With LDA, we obtain for a sheet of HfTaSe2Te2 [Cm, no. 8] (thickness 1 layer) (remark: doubtful) a work function of 4.63 eV.